Simulation summary

one adsorbed Mg atom on an Ag(100) substrate
functional: transition-state theory on PBEsol with r2SCAN+rVV10's prefactor
remark: the same calculation in r2SCAN+rVV10 missed its lab check on barriers; the prefactor is assumed, and may be tenfold off
k$_{ex}$ per path, adatom ↔ surface atom (T = 25 °C): 82 s⁻¹
k$_{ex}$ per path, adatom ↔ surface atom (T = 100 °C): 12000 s⁻¹
k$_{ex}$ per path, adatom ↔ surface atom (T = 250 °C): 3.6e+06 s⁻¹
k$_{ex}$ per path, adatom ↔ surface atom (T = 400 °C): 8.4e+07 s⁻¹

TiO$_{2}$(001) (anatase, hydroxylated, terminal OH at 4.7 nm⁻²), F atom (bonded to Xe, and to Ti of the surface) of intact adsorbed XeF2, coverage 0.78 × 10¹⁴ cm⁻²
functional: r2SCAN ΔSCF on r2SCAN+rVV10 geometries
remark: not checked against measurements; the real surface's full reconstruction is left out; at best metastable, as a reacted form is lower
initial-state contribution to the F 1s core-level shift relative to F bonded to Xe in gas-phase XeF$_{2}$: 1.05 eV

Pca2₁ ZrO$_{2}$ with 6.25% Sc on cation sites and 3.12% H on anion sites, fully relaxed (zero stress), one Zr$_{30}$Sc$_{2}$O$_{62}$H$_{2}$ SQS realization, single ferroelectric domain, Voigt axes 1 ∥ long lattice vector and 3 ∥ P counted from fluorite
functional: DFT-LDA
remark: not checked against measurements
elastic constant C$_{44}$: 82 GPa
elastic constant C$_{55}$: 90 GPa
elastic constant C$_{66}$: 123 GPa

hexagonal La$_{2}$O$_{3}$, Si incorporated on the La sublattice neighboring Si incorporated on the La sublattice, charge 0, atom: Si with 3 O at 1.72 to 1.81 Å and 1 La at 3.23 Å, part of the defect
functional: HSE06 ΔSCF on r2SCAN geometries
remark: such values missed their lab check; the frozen core may make Si's shifts 10 to 20% too large
Si 2p binding energy minus that of silicon substituting for lanthanum in charge state +1: -1.61 eV

beryllium at the Σ5 (310)[001] symmetric tilt grain boundary in fcc copper, solute coverage of one atom per 0.81 nm²
functional: RPBE
remark: the same calculation in r2SCAN missed its lab check
segregation energy at the most stable site, relative to a substitutional site in bulk Cu (negative = favorable segregation): -0.51 eV

thermal ALD recipe for Ni$_{2}$Al$_{3}$ that doses NiCl$_{2}$, Al(N(CH$_{3}$)$_{2}$)3 and H$_{2}$ in that order onto the Al-terminated Ni$_{2}$Al$_{3}$(10$\bar{1}$1) substrate, doses: 10 Pa for 2 s then 100 Pa for 10 s then 100 Pa for 10 s, with 5 s purges
functional: a mean-field microkinetic model on RPBE//rev-vdW-DF2 (worse than guessing on published processes)
remark: this model missed its lab check; growth may be false or begin too cold, as the functionals may put it too far downhill; growth from the precursor alone may be false; self-limited growth, off the film's composition, with solid C favoured; not yet steady
net Al loading per cycle at T = 200 °C: 0.00 atoms/nm²
net Ni loading per cycle at T = 200 °C: 0.21 atoms/nm²
net Al loading per cycle at T = 300 °C: 0.00 atoms/nm²
net Ni loading per cycle at T = 300 °C: 1.6 atoms/nm²

amorphous In-Ga-Zn oxide (In:Ga:Zn = 1:2:1), Ga atom (neighbours O at 1.81, 1.83 and 1.86 Å; H at 1.61 Å; nearest metal Ga at 2.82 Å; 1.61 Å from the defect) at an O vacancy holding two H (charge 0; as two H on metals; the missing O was bonded to 2 Ga and 1 Zn; nearest metals Zn at 1.7 Å, Ga at 1.9 Å, Ga at 2.1 Å, Ga at 3.1 Å and Zn at 3.3 Å)
functional: r2SCAN ΔSCF
remark: not checked against measurements; a learned potential made the glass
gallium 2p core-level binding energy minus its mean value in the film without defects: -0.10 eV

beta-Ga$_{2}$O$_{3}$ [C2/m], Au incorporated on the Ga sublattice, Ga site type: 6 × O at mean 2.00 Å, spin polarization 0 μB at q = +2 and 1 μB at q = +1
functional: DD-r2SCAN
mass-weighted atomic displacement between the relaxed +2 and +1 charge states: 2.20 amu^½ Å
maximum atomic displacement between charge states +2 and +1: 0.24 Å

otherwise H-passivated (111) surface of Si, band of the Si-Si stretch of SiH3 bonded to Si (mixed with the motion of the slab's own bonds; 2 modes per cell) at the reacting site after the step Si2H6(g) → SiH3* + SiH3* (at two neighbouring top atoms (bare Si and bare Si)), 1.2 nm² supercell
functional: rev-vdW-DF2
remark: the product may have lower forms
average length of the stretching bonds: 2.357 Å

borosilicate glass with four B to 15 Si (modelled as Si30B8O72), reaction B-O + H2 → B-H + H-O of one molecule with one B-O bond, at one 1.36 Å bond picked as typical, with the attacked B bonded to 3 O, and the leaving O to 1 B and 1 Si at an angle of 149° to the bond
functional: rev-vdW-DF2 on r2SCAN+rVV10 geometries
remark: the same calculation in r2SCAN+rVV10 missed its lab check on reaction energies; the glass is a bond-switching model
reaction energy ΔE referenced to the isolated molecule and the bare glass, negative if favorable: 0.93 eV

a shorted capacitor of wurtzite AlN (0001) between Ru(0001) electrodes, 8 cation planes thick, hcp Ru strained to fit the film, abrupt single-domain model, with 2/3 N added for each outermost cation at its top interface, polarized toward the top interface, planes counted from the interface that the polarization points away from
functional: r2SCAN+rVV10
remark: not checked against measurements
Fermi-level density of states of cation layer 7: 0.0014 per eV per cation
Fermi-level density of states of cation layer 8: 0.012 per eV per cation

amorphous Ga-Zn-O with Ga:Zn = 1:1, O atom (bonded to 2 Ga and 1 Zn; 3.37 Å from the defect) at an O vacancy (charge +2; the missing O was bonded to 4 Zn; nearest metals Zn at 1.8 Å, Zn at 2.1 Å, Zn at 2.4 Å, Zn at 2.5 Å and Ga at 3.0 Å)
functional: HSE06 on r2SCAN geometries
remark: such values missed their lab check; a learned potential made the glass
¹⁷O quadrupolar coupling constant C_Q: -5.03 MHz

GaN (gallium nitride), Sc incorporated on the Ga sublattice neighboring In incorporated on the Ga sublattice, charge 0, atom: Sc with 4 N at 2.05 to 2.07 Å, part of the defect
functional: r²SCAN
net Bader charge on Sc in the ground state: 1.87 e

gaseous Ir(CH3CH(CH3)O)Cl2
functional: ωB97M-V//ωB97X-D3(BJ)
remark: strong spin-orbit coupling is left out
spin-state energy of the triplet with respect to the singlet: 16.6 kJ mol⁻¹

α-cristobalite SiO2(101) with 4.9 single silanols per nm², reaction O-SiCl3* + H2O + pyridine → O-SiCl2(OH)* + pyridine·HCl (co-reactant's ligand exchange; following O-H* + SiCl4 → O-SiCl3* + HCl; the grafted Si is bonded to one O of the surface), 1.63 nm² cell
functional: r2SCAN+rVV10
remark: this method missed its lab check on barriers; a higher saddle may lie on the way; the saddle covers only a later part of the step; the saddle covers only part of the step
reverse energy barrier from the product state before desorption: 0.66 eV

O$_{3}$/diamond(111) with 1 ML of H atop the surface C atoms, associative (non-dissociative) adsorption at 1.14 nm⁻²
functional: r2SCAN+rVV10
remark: the gap nearly closes, so it's sensitive to the cell and method
Q$_{Bader}$(adsorbate), net: -0.41 e
vacuum energy level shift on adsorption: 1.52 eV
magnitude of the net Hirshfeld spin moment on the adsorbate: 0.40 μ_B

InP (indium phosphide), S incorporated on the P sublattice neighboring O incorporated on the P sublattice, charge +1, spin 1/2, about Cs symmetry, nucleus: In with 1 O at 2.31 Å, 2 P at 2.58 Å and 1 S at 2.72 Å, with the most spin
functional: HSE
remark: this charge is never the stable one; the isotropic part lacks core polarization
Fermi contact hyperfine parameter a of ¹¹⁵In: 2183 MHz
axial hyperfine parameter b for indium-115 (with A∥ = a + 2b): 29.2 MHz

amorphous oxide with a metal composition of In:Ga:Zn = 1:3:2, Zn atom (with a share of the trapped electrons; neighbours O at 1.97, 2.04 and 2.13 Å; nearest metal In at 2.57 Å; 2.4 Å from the defect) at interstitial H (charge -1; as a hydroxyl; nearest metals Zn at 2.4 Å, Zn at 2.4 Å, Zn at 2.4 Å, Ga at 2.6 Å and In at 2.7 Å)
functional: r²SCAN
remark: such values missed their lab check; a learned potential made the glass; metals trap two of the electrons, and in HSE06 such forms are almost never as stable as charge +1; includes a lasting rearrangement of the glass
QCC C_Q for Zn-67: 15.9 MHz
electric-field-gradient (EFG) asymmetry η: 0.89

first transition state for hydrolysis of the Si-O bond of the SiO$_{2}$ cluster model Si(OH)$_{3}$-OSi(OH)$_{2}$F in aqueous solution, 3 further explicit waters, in pure water, associative path; at this point: Si-O forms
functional: B3LYP-D4/C-PCM
Si–O distance to the leaving group: 1.640 Å
magnitude of the imaginary frequency ν‡: 123 1/cm
length of the partially formed Si-O bond: 2.220 Å
angle θ between the incipient bond and the bond to the leaving group (LG): 81 degrees

ScF$_{3}$ (100) facet at its site of sixfold coordination, ligand transfer F* + Al(CH3)3 → CH3* + AlF(CH3)2, which hands CH3 to a top Sc atom (originally bonded to 6 F), surface unit cell of 1.62 nm²
functional: transition-state theory on RPBE//r2SCAN+rVV10
remark: r2SCAN+rVV10 missed its lab check on barriers; a higher saddle may lie on the way; a lower path may exist; the products lie above the transition state
log10 of the rate of passing over the activation barrier in s⁻¹ per available site, gas reactant at 1 Torr, 350 °C: -6.2
log10 of the surface reaction rate constant in s⁻¹ at 150 °C, from the adsorbed state: 3.7
log10 of the surface reaction rate constant in s⁻¹ at 250 °C, from the adsorbed state: 5.2
log10 of the surface reaction rate constant in s⁻¹ at 350 °C, from the adsorbed state: 6.3

ZrSiO$_{4}$ [I4$_{1}$/amd], F incorporated on the O sublattice neighboring F incorporated on the O sublattice, charge +1, spin 1/2, about C2 symmetry, nucleus: O with 1 Si at 1.63 Å and 2 Zr at 2.16 to 2.24 Å, 2.24 Å from the atom with the most spin, mean of 2 alike
functional: PBEsol on HSE06 geometries
remark: this charge is never the stable one
¹⁷O A$_{iso}$: 1.58 MHz
A$_{dip}$(¹⁷O) (A∥ = A$_{iso}$ + 2A_dip): -0.33 MHz
nuclear quadrupole coupling constant of ¹⁷O: -2.65 MHz
net spin within the atom's Voronoi cell: 0.005 electrons

Co(iPr-dad)2 adsorbed on Si-terminated CoSi2(111) precovered with 16.1 Si per nm², 1.49 nm² cell, iPr-dad: 1,4-diisopropyl-1,4-diazabutadiene
functional: rev-vdW-DF2
minimum bond length from adsorbed-species carbon to surface silicon: 2.05 Å
maximum C-C bond length within the adsorbate: 1.53 Å
max. Co-N bond length (adsorbate): 1.93 Å
max. C-N bond length (adsorbate): 1.48 Å

amorphous Ga-Zn-O with Ga:Zn = 1:5, O atom (bonded to 1 Ga and 3 Zn; to 3 Zn without the defect; 2.57 Å from the defect) at an O vacancy with one H 2.8 Å away (charge -1; as H on metal; the missing O was bonded to 1 Ga and 2 Zn; the metals nearest to the vacant site are Zn at 1.5 Å, Ga at 1.6 Å, Zn at 1.9 Å, Zn at 3.2 Å and Zn at 3.5 Å)
functional: r²SCAN
remark: not checked against measurements; a learned potential made the glass; metals trap two of the electrons, and in HSE06 such forms are almost never as stable as charge +1; without the cell's charged background, about 0.2 eV higher per unit of positive charge; with the core hole its sign may differ
initial-state ΔBE(O 1s) vs. the O mean in the defect-free film: 0.06 eV
O 1s BE shift (initial state only, same atom, defective minus pristine): 0.25 eV

amorphous In-Ga-O with In:Ga = 1:1, Ga atom (neighbours O at 1.79, 1.83, 1.85 and 1.89 Å; nearest metal In at 2.87 Å), defect-free, melt-quenched sample 5
functional: r2SCAN ΔSCF
remark: not checked against measurements; a learned potential made the glass
gallium 2p core-level binding energy minus its mean value in the film without defects: -0.36 eV

4H-SiC, antisite Si on the C sublattice neighboring Al incorporated on the Si sublattice, lowest-energy configuration for each charge state
functional: r²SCAN
remark: the pair may not be bound; not checked against measurements
ΔV$_{rel}$ (q = -1, E$_{F}$ = E$_{V}$): 18.8 Å³
charge-state -1 relaxation volume, Fermi level pinned to the conduction band edge: 18.4 Å³
slope of defect formation energy vs. (001) biaxial tensile strain, charge state -1, Fermi level at VBM: -485 meV/%
formation energy strain slope, uniaxial tension ∥ [100], q = -1, E$_{F}$ − E$_{VBM}$ = 0: -194 meV/%

Ge dangling bond (backed by two Si and one Ge) with N in place of the Ge near the interface of SiO2 on relaxed Si0.5Ge0.5(001), d$_{int}$ = 1.4 Å (in Si$_{0.5}$Ge$_{0.5}$, from interface #1)
functional: HSE
remark: one site in one model; one charge is only metastable; this method missed its lab check
E(0/-1) − E$_{V}$, with E$_{V}$ of Si$_{0.5}$Ge$_{0.5}$: 1.15 eV
E(-1/-2) − E$_{V}$, with E$_{V}$ of Si$_{0.5}$Ge$_{0.5}$: 1.17 eV

2H-MoSe2 [P63/mmc], Co on Mo's site
functional: HSE
remark: less sure for a partly filled d or f shell; a charge may not be stable; this method missed its lab check
ε(+1/0) − E$_{v}$: 0.03 eV
E$_{c}$ − ε(+1/0): 1.38 eV

amorphous oxide with a metal composition of In:Ga:Zn = 2:3:1, In atom (bonded to 5 O; 3.78 Å from the defect) at an O vacancy holding two H (charge +2; as one H on metal and a hydroxyl; the missing O was bonded to 1 In and 2 Ga; nearest metals Ga at 1.9 Å, In at 1.9 Å, Ga at 3.1 Å, Ga at 3.2 Å and Ga at 3.6 Å)
functional: r²SCAN
remark: such values missed their lab check, which had only other elements; a learned potential made the glass; includes a lasting rearrangement of the glass
¹¹⁵In NMR quadrupolar coupling parameter C_Q: 204 MHz
electric-field-gradient (EFG) asymmetry η: 0.51

O-precovered Ru(0001) (0.25 ML, hcp sites, 2×2), Co atom (in C12H9Co2O6; bonded to 5 C) of reacted dicobalt hexacarbonyl tert-butylacetylene (split into C12H9Co2O6 (on O and Ru) and H (on Ru)), coverage 0.57 × 10¹⁴ cm⁻²
functional: r2SCAN on r2SCAN+rVV10 geometries
remark: other products may be lower
net Bader charge of the cobalt atom in the ground state: 0.59 e
final-state Bader charge of Co, including the core-hole charge: 0.44 e
increase in the adsorbate's Bader electron population with the core hole (an overestimate of the charge transfer): 0.92

ZrC (zirconium carbide) [Fm$\bar{3}$m], vacancy-mediated Zn diffusion, substituting for Zr, as a complex with a vacant Zr site
functional: r²SCAN
net Bader charge of the Zn atom in the transition state: 0.61 e
transition-state zinc magnetic moment: 0 μ_B
defect relaxation volume in the saddle-point configuration: 5.5 Å³
minimum Zn-C distance at the transition state: 2.17 Å

decomposition of surface-bound N$_{2}$O to surface-bound NO and N on Mo(110) with 10.7 coadsorbed O atoms per nm², 1.12 nm² surface supercell
functional: RPBE//rev-vdW-DF2
remark: the layer rearranges into a higher form than its reference, and a lower one may exist; the layer has a lower arrangement that the search missed; the barrier may be far too high, as the path may not begin at the reactant's lowest pose; the barrier may be far too high, as the top wasn't joined to the reactant; no saddle, as the path falls straight to the products
proposed-path E$_{max}$ relative to infinitely separated product adsorbates: 2.61 eV

gas-phase dissociative ionization e⁻ + ScCl2(OSiMe3) → ScCl2 + OSiMe3⁺ (rearranged) + 2 e⁻
functional: B2GP-PLYP-D3(BJ)//ωB97X-D3(BJ)
remark: not checked against measurements
thermochemical threshold at 0 K: 12.01 eV